DFT results

Within ωB97X-D3(BJ), gaseous ZnF(NH2)⁺ (doublet, cation of: amidofluorozinc) is found to have a distance between the zinc and fluorine atoms of 1.710 angstrom, a distance between the zinc and nitrogen atoms of 1.922 angstrom and a F–Zn–N angle of 180 degrees. gaseous ZnF(acac)⁻ (doublet, anion of: (acetylacetonato)fluorozinc) was studied in ωB97X-D3(BJ), where its distance between the zinc and fluorine atoms equals 1.835 angstrom, its Zn–O distance (center to ligand) equals 1.891 angstrom, its smallest F–Zn–O valence angle equals 126 degrees, its widest F–Zn–O angle equals 127 degrees and its angle subtended at Zn by two O atoms equals 107 degrees.